Computed values

At the binary-encounter-Bethe (BEB) theory on Hartree-Fock orbitals with an ωB97M-V threshold level, gaseous SbH(NHMe)2 (name: hydridobis(methylamido)antimony) (remark: not checked against measurements) shows a total electron-impact ionization cross section at 10 eV of 0.392 Å², a total electron-impact ionization cross section at 12 eV of 1.29 Å², a total electron-impact ionization cross section at 15 eV of 2.90 Å² and a total electron-impact ionization cross section at 20 eV of 6.21 Å².
According to binary-encounter-Bethe (BEB) theory on G0W0 levels//ωB97X-D3(BJ), gaseous AlBr2 (name: aluminium dibromide) (remark: not checked against measurements) has a total electron-impact ionization cross section at 10 eV of 0.177 Å², a total electron-impact ionization cross section at 12 eV of 0.809 Å², a total electron-impact ionization cross section at 15 eV of 3.03 Å², a total electron-impact ionization cross section at 20 eV of 6.24 Å², a total electron-impact ionization cross section at 30 eV of 9.77 Å² and a total electron-impact ionization cross section at 50 eV of 11.8 Å².
According to binary-encounter-Bethe (BEB) theory on Hartree-Fock orbitals with an ωB97M-V threshold, gaseous GaMe2(vinyl) (name: dimethyl(vinyl)gallium) (remark: not checked against measurements) has a total electron-impact ionization cross section at 10 eV of 0.106 Å², a total electron-impact ionization cross section at 12 eV of 0.949 Å² and a total electron-impact ionization cross section at 15 eV of 2.30 Å².
According to binary-encounter-Bethe (BEB) theory on G0W0 levels//ωB97X-D3(BJ), gaseous MoFCl2 (name: dichlorofluoromolybdenum) (remark: not checked against measurements) has a total electron-impact ionization cross section at 10 eV of 0.0459 Å², a total electron-impact ionization cross section at 12 eV of 0.368 Å², a total electron-impact ionization cross section at 15 eV of 1.79 Å², a total electron-impact ionization cross section at 20 eV of 4.80 Å², a total electron-impact ionization cross section at 30 eV of 8.77 Å² and a total electron-impact ionization cross section at 50 eV of 11.9 Å².
At the binary-encounter-Bethe (BEB) theory on G0W0 levels//ωB97X-D3(BJ) level, gaseous MnCl(CO)3 (name: tricarbonylchloromanganese) (remark: not checked against measurements) shows a total electron-impact ionization cross section at 10 eV of 0.114 Å², a total electron-impact ionization cross section at 12 eV of 0.578 Å², a total electron-impact ionization cross section at 15 eV of 1.75 Å², a total electron-impact ionization cross section at 20 eV of 4.39 Å², a total electron-impact ionization cross section at 30 eV of 9.18 Å² and a total electron-impact ionization cross section at 50 eV of 13.7 Å².
According to binary-encounter-Bethe (BEB) theory on G0W0 levels//ωB97X-D3(BJ), gaseous CoH(CO)2 (name: dicarbonylhydridocobalt) (remark: not checked against measurements) has a total electron-impact ionization cross section at 10 eV of 0.219 Å², a total electron-impact ionization cross section at 12 eV of 0.722 Å², a total electron-impact ionization cross section at 15 eV of 1.47 Å², a total electron-impact ionization cross section at 20 eV of 3.05 Å², a total electron-impact ionization cross section at 30 eV of 6.00 Å² and a total electron-impact ionization cross section at 50 eV of 8.86 Å².
At the binary-encounter-Bethe (BEB) theory on G0W0 levels//ωB97X-D3(BJ) level, gaseous NbPhF4 (name: tetrafluoro(phenyl)niobium) (remark: not checked against measurements) shows a total electron-impact ionization cross section at 10 eV of 0.0431 Å², a total electron-impact ionization cross section at 12 eV of 0.689 Å², a total electron-impact ionization cross section at 15 eV of 2.12 Å², a total electron-impact ionization cross section at 20 eV of 6.26 Å², a total electron-impact ionization cross section at 30 eV of 13.1 Å² and a total electron-impact ionization cross section at 50 eV of 19.4 Å².
At the binary-encounter-Bethe (BEB) theory on G0W0 levels//ωB97X-D3(BJ) level, gaseous RuCl(CO)3 (name: tricarbonylchlororuthenium) (remark: not checked against measurements) shows a total electron-impact ionization cross section at 10 eV of 0.154 Å², a total electron-impact ionization cross section at 12 eV of 1.13 Å², a total electron-impact ionization cross section at 15 eV of 3.04 Å², a total electron-impact ionization cross section at 20 eV of 6.40 Å², a total electron-impact ionization cross section at 30 eV of 12.0 Å² and a total electron-impact ionization cross section at 50 eV of 16.7 Å².
According to binary-encounter-Bethe (BEB) theory on G0W0 levels//ωB97X-D3(BJ), gaseous HNiPr2 (name: diisopropylamine) (remark: not checked against measurements) has a total electron-impact ionization cross section at 10 eV of 0.194 Å², a total electron-impact ionization cross section at 12 eV of 0.527 Å², a total electron-impact ionization cross section at 15 eV of 2.38 Å², a total electron-impact ionization cross section at 20 eV of 6.95 Å², a total electron-impact ionization cross section at 30 eV of 13.7 Å² and a total electron-impact ionization cross section at 50 eV of 19.3 Å².
At the binary-encounter-Bethe (BEB) theory on G0W0 levels//ωB97X-D3(BJ) level, gaseous CuH2 (name: copper dihydride) (remark: not checked against measurements) shows a total electron-impact ionization cross section at 10 eV of 0.0104 Å², a total electron-impact ionization cross section at 12 eV of 0.171 Å², a total electron-impact ionization cross section at 15 eV of 0.690 Å², a total electron-impact ionization cross section at 20 eV of 1.53 Å², a total electron-impact ionization cross section at 30 eV of 2.65 Å² and a total electron-impact ionization cross section at 50 eV of 3.72 Å².
At the binary-encounter-Bethe (BEB) theory on Hartree-Fock orbitals with an ωB97M-V threshold level, gaseous VO(OMe) (name: methoxooxovanadium) (remark: not checked against measurements; its ionization threshold is unsure) shows a total electron-impact ionization cross section at 10 eV of 0.0992 Å² and a total electron-impact ionization cross section at 12 eV of 0.321 Å².
According to binary-encounter-Bethe (BEB) theory on Hartree-Fock orbitals with an ωB97M-V threshold, gaseous ZnMe(OtBu) (name: (tert-butoxo)(methyl)zinc) (remark: not checked against measurements) has a total electron-impact ionization cross section at 10 eV of 0.0978 Å².
According to binary-encounter-Bethe (BEB) theory on G0W0 levels//ωB97X-D3(BJ), gaseous Pt(CO)2(SMe2) (name: dicarbonyl(dimethyl sulfide)platinum) (remark: not checked against measurements) has a total electron-impact ionization cross section at 10 eV of 0.875 Å², a total electron-impact ionization cross section at 12 eV of 2.31 Å², a total electron-impact ionization cross section at 15 eV of 4.54 Å², a total electron-impact ionization cross section at 20 eV of 9.49 Å², a total electron-impact ionization cross section at 30 eV of 16.7 Å² and a total electron-impact ionization cross section at 50 eV of 22.6 Å².
At the binary-encounter-Bethe (BEB) theory on G0W0 levels//ωB97X-D3(BJ) level, gaseous chd (name: 1,3-cyclohexadiene) (remark: not checked against measurements) shows a total electron-impact ionization cross section at 10 eV of 0.327 Å², a total electron-impact ionization cross section at 12 eV of 0.864 Å², a total electron-impact ionization cross section at 15 eV of 2.46 Å², a total electron-impact ionization cross section at 20 eV of 5.80 Å², a total electron-impact ionization cross section at 30 eV of 10.8 Å² and a total electron-impact ionization cross section at 50 eV of 14.7 Å².
According to binary-encounter-Bethe (BEB) theory on Hartree-Fock orbitals with an ωB97M-V threshold, gaseous La(OH)(OiPr)2 (name: hydroxodiisopropoxolanthanum) (remark: not checked against measurements) has a total electron-impact ionization cross section at 10 eV of 0.365 Å², a total electron-impact ionization cross section at 12 eV of 1.26 Å², a total electron-impact ionization cross section at 15 eV of 3.57 Å², a total electron-impact ionization cross section at 20 eV of 9.11 Å², a total electron-impact ionization cross section at 30 eV of 17.3 Å² and a total electron-impact ionization cross section at 50 eV of 24.8 Å².
According to binary-encounter-Bethe (BEB) theory on G0W0 levels//ωB97X-D3(BJ), gaseous Hf(NMe2)3(OMe) (name: tris(dimethylamido)(methoxo)hafnium) (remark: not checked against measurements) has a total electron-impact ionization cross section at 10 eV of 1.07 Å², a total electron-impact ionization cross section at 12 eV of 2.71 Å², a total electron-impact ionization cross section at 15 eV of 6.15 Å², a total electron-impact ionization cross section at 20 eV of 14.2 Å², a total electron-impact ionization cross section at 30 eV of 25.5 Å² and a total electron-impact ionization cross section at 50 eV of 34.6 Å².
At the binary-encounter-Bethe (BEB) theory on G0W0 levels//ωB97X-D3(BJ) level, gaseous Mo(OH)3 (name: trihydroxomolybdenum) (remark: not checked against measurements) shows a total electron-impact ionization cross section at 10 eV of 0.288 Å², a total electron-impact ionization cross section at 12 eV of 0.745 Å², a total electron-impact ionization cross section at 15 eV of 2.13 Å², a total electron-impact ionization cross section at 20 eV of 4.57 Å², a total electron-impact ionization cross section at 30 eV of 7.91 Å² and a total electron-impact ionization cross section at 50 eV of 10.9 Å².
At the binary-encounter-Bethe (BEB) theory on G0W0 levels//ωB97X-D3(BJ) level, gaseous HCS (name: thioformyl radical) (remark: not checked against measurements) shows a total electron-impact ionization cross section at 10 eV of 0.154 Å², a total electron-impact ionization cross section at 12 eV of 0.397 Å², a total electron-impact ionization cross section at 15 eV of 1.21 Å², a total electron-impact ionization cross section at 20 eV of 2.62 Å², a total electron-impact ionization cross section at 30 eV of 4.52 Å² and a total electron-impact ionization cross section at 50 eV of 5.88 Å².
According to binary-encounter-Bethe (BEB) theory on G0W0 levels//ωB97X-D3(BJ), gaseous SiH2(OH) (name: dihydrido(hydroxo)silicon) (remark: not checked against measurements) has a total electron-impact ionization cross section at 10 eV of 0.189 Å², a total electron-impact ionization cross section at 12 eV of 0.432 Å², a total electron-impact ionization cross section at 15 eV of 1.08 Å², a total electron-impact ionization cross section at 20 eV of 2.43 Å², a total electron-impact ionization cross section at 30 eV of 4.36 Å² and a total electron-impact ionization cross section at 50 eV of 5.82 Å².
According to binary-encounter-Bethe (BEB) theory on G0W0 levels//ωB97X-D3(BJ), gaseous TeH(vinyl) (name: hydrido(vinyl)tellurium) (remark: not checked against measurements) has a total electron-impact ionization cross section at 10 eV of 0.608 Å², a total electron-impact ionization cross section at 12 eV of 1.50 Å², a total electron-impact ionization cross section at 15 eV of 3.21 Å², a total electron-impact ionization cross section at 20 eV of 5.80 Å², a total electron-impact ionization cross section at 30 eV of 9.11 Å² and a total electron-impact ionization cross section at 50 eV of 11.2 Å².
According to binary-encounter-Bethe (BEB) theory on G0W0 levels//ωB97X-D3(BJ), gaseous W(CO)5(N2) (name: pentacarbonyl(dinitrogen)tungsten) (remark: not checked against measurements) has a total electron-impact ionization cross section at 10 eV of 1.04 Å², a total electron-impact ionization cross section at 12 eV of 2.09 Å², a total electron-impact ionization cross section at 15 eV of 3.48 Å², a total electron-impact ionization cross section at 20 eV of 7.68 Å², a total electron-impact ionization cross section at 30 eV of 15.0 Å² and a total electron-impact ionization cross section at 50 eV of 21.6 Å².
At the binary-encounter-Bethe (BEB) theory on Hartree-Fock orbitals with an ωB97M-V threshold level, gaseous Ga(vinyl)3 (name: trivinylgallium) (remark: not checked against measurements) shows a total electron-impact ionization cross section at 10 eV of 0.0714 Å² and a total electron-impact ionization cross section at 12 eV of 1.39 Å².
According to binary-encounter-Bethe (BEB) theory on G0W0 levels//ωB97X-D3(BJ), gaseous BBr3(NCMe) (name: (acetonitrile)tribromoboron) (remark: not checked against measurements) has a total electron-impact ionization cross section at 10 eV of 0.242 Å², a total electron-impact ionization cross section at 12 eV of 2.20 Å², a total electron-impact ionization cross section at 15 eV of 5.61 Å², a total electron-impact ionization cross section at 20 eV of 10.7 Å², a total electron-impact ionization cross section at 30 eV of 17.3 Å² and a total electron-impact ionization cross section at 50 eV of 21.8 Å².
According to binary-encounter-Bethe (BEB) theory on G0W0 levels//ωB97X-D3(BJ), gaseous AlMe3(NCMe) (name: (acetonitrile)trimethylaluminium) (remark: not checked against measurements) has a total electron-impact ionization cross section at 10 eV of 0.380 Å², a total electron-impact ionization cross section at 12 eV of 1.20 Å², a total electron-impact ionization cross section at 15 eV of 3.70 Å², a total electron-impact ionization cross section at 20 eV of 8.34 Å², a total electron-impact ionization cross section at 30 eV of 14.9 Å² and a total electron-impact ionization cross section at 50 eV of 19.8 Å².
According to binary-encounter-Bethe (BEB) theory on G0W0 levels//ωB97X-D3(BJ), gaseous PH(tBu) (name: (tert-butyl)hydridophosphorus) (remark: not checked against measurements) has a total electron-impact ionization cross section at 10 eV of 0.184 Å², a total electron-impact ionization cross section at 12 eV of 0.799 Å², a total electron-impact ionization cross section at 15 eV of 2.56 Å², a total electron-impact ionization cross section at 20 eV of 6.31 Å², a total electron-impact ionization cross section at 30 eV of 11.6 Å² and a total electron-impact ionization cross section at 50 eV of 15.5 Å².
According to binary-encounter-Bethe (BEB) theory on G0W0 levels//ωB97X-D3(BJ), gaseous Te(SiMe3)F (name: fluoro(trimethylsilyl)tellurium) (remark: not checked against measurements) has a total electron-impact ionization cross section at 10 eV of 0.554 Å², a total electron-impact ionization cross section at 12 eV of 1.53 Å², a total electron-impact ionization cross section at 15 eV of 3.50 Å², a total electron-impact ionization cross section at 20 eV of 7.92 Å², a total electron-impact ionization cross section at 30 eV of 13.9 Å² and a total electron-impact ionization cross section at 50 eV of 18.4 Å².
At the binary-encounter-Bethe (BEB) theory on G0W0 levels//ωB97X-D3(BJ) level, gaseous SiH(NMe2)3 (name: tris(dimethylamino)silane (3DMAS)) (remark: not checked against measurements) shows a total electron-impact ionization cross section at 10 eV of 0.737 Å², a total electron-impact ionization cross section at 12 eV of 1.71 Å², a total electron-impact ionization cross section at 15 eV of 4.41 Å², a total electron-impact ionization cross section at 20 eV of 11.0 Å², a total electron-impact ionization cross section at 30 eV of 20.5 Å² and a total electron-impact ionization cross section at 50 eV of 28.2 Å².
At the binary-encounter-Bethe (BEB) theory on G0W0 levels//ωB97X-D3(BJ) level, gaseous InMe2(SiMe3) (name: dimethyl(trimethylsilyl)indium) (remark: not checked against measurements) shows a total electron-impact ionization cross section at 10 eV of 0.582 Å², a total electron-impact ionization cross section at 12 eV of 1.65 Å², a total electron-impact ionization cross section at 15 eV of 4.41 Å², a total electron-impact ionization cross section at 20 eV of 10.3 Å², a total electron-impact ionization cross section at 30 eV of 18.2 Å² and a total electron-impact ionization cross section at 50 eV of 24.2 Å².
At the binary-encounter-Bethe (BEB) theory on G0W0 levels//ωB97X-D3(BJ) level, gaseous Ni(vtms)(CO)2 (name: dicarbonyl(vinyltrimethylsilane)nickel) (remark: not checked against measurements) shows a total electron-impact ionization cross section at 10 eV of 0.501 Å², a total electron-impact ionization cross section at 12 eV of 1.48 Å², a total electron-impact ionization cross section at 15 eV of 3.73 Å², a total electron-impact ionization cross section at 20 eV of 9.49 Å², a total electron-impact ionization cross section at 30 eV of 18.3 Å² and a total electron-impact ionization cross section at 50 eV of 25.9 Å².
At the binary-encounter-Bethe (BEB) theory on G0W0 levels//ωB97X-D3(BJ) level, gaseous Ta(OEt)5 (name: pentaethoxotantalum) (remark: not checked against measurements) shows a total electron-impact ionization cross section at 10 eV of 0.0363 Å², a total electron-impact ionization cross section at 12 eV of 1.35 Å², a total electron-impact ionization cross section at 15 eV of 5.26 Å², a total electron-impact ionization cross section at 20 eV of 14.7 Å², a total electron-impact ionization cross section at 30 eV of 28.7 Å² and a total electron-impact ionization cross section at 50 eV of 40.7 Å².
According to binary-encounter-Bethe (BEB) theory on Hartree-Fock orbitals with an ωB97M-V threshold, gaseous SnF(hmds) (name: (bis(trimethylsilyl)amido)fluorotin) (remark: not checked against measurements) has a total electron-impact ionization cross section at 10 eV of 0.239 Å², a total electron-impact ionization cross section at 12 eV of 1.02 Å², a total electron-impact ionization cross section at 15 eV of 3.38 Å², a total electron-impact ionization cross section at 20 eV of 10.1 Å², a total electron-impact ionization cross section at 30 eV of 19.7 Å² and a total electron-impact ionization cross section at 50 eV of 27.6 Å².
At the binary-encounter-Bethe (BEB) theory on Hartree-Fock orbitals with an ωB97M-V threshold level, gaseous iPr-amd (name: the neutral radical of the N,N'-diisopropylacetamidinato ligand) (remark: not checked against measurements) shows a total electron-impact ionization cross section at 10 eV of 0.190 Å², a total electron-impact ionization cross section at 12 eV of 0.636 Å² and a total electron-impact ionization cross section at 15 eV of 2.21 Å².